Computed values

We ran r2SCAN on MgZnSiO4 [C2/m] and found that its theoretical smallest direct gap is 4.076 eV. When Ga<sub>3</sub>Al<sub>3</sub>As<sub>5</sub>Sb [P3m1, #156] is calculated with HSE06, the theoretical smallest direct gap is 0.683 eV.